Computed values

Compound, Space group, Functional, Static dielectric constant
MgTiSiO5, Cc, r²SCAN, 39.9